DFT results

| Formula | Space group | Case | Theory | Result |
|---|---|---|---|---|
| TiSn2Se6 | - | nanosheet, +4% biaxial strain in its plane | DFT-PBEsol | electron affinity 5.77 eV |
| LiRuS3 | R-3 | - | SevenNet-l3i5 (machine-learned potential) | energy of formation -0.47 eV per atom |